Simulation summary

r2SCAN+U gives the (11-20) surface of Zn4CoO5 (P3m1) (ending in Zn4CoO5 over Zn4CoO5, pattern: 1 of 2 that end so) an energy of occupied surface states above the valence band maximum of 0.22 eV and an isotropic part of the surface stress tensor (positive for tension) of -0.6 N/m.